HfZrTi2Pd4Cu4Al4 in I-42m by LAK => electronic DOS in a window of about ±0.4 eV centered on the Fermi energy 0.406 states/eV per atom